Simulation summary

Formula & Case & Functional & Remark & E$_{B}$(Y 3d5/2) (adsorbate-free surface E$_{vac}$ = 0, calibrated to one experimental line) [eV] \\
\hline
bare (111) surface of cubic bixbyite Y$_{2}$O$_{3}$ & surface Y atom (bonded to 5 O, and to Cl of the adsorbate; 0.9 Å below the adsorbate-free surface's top heavy atom; one of 3 alike) beside reacted SiMe3Cl (split into C3H9Si (on O and Y) and Cl (on Y)), coverage 0.52 per nm² & r2SCAN ΔSCF on r2SCAN+rVV10 geometries & its lab check passed, but had no case like this; its calibration, in a metal, may not carry over; other products may be lower; less sure for a transition metal in a compound & 161.03 \\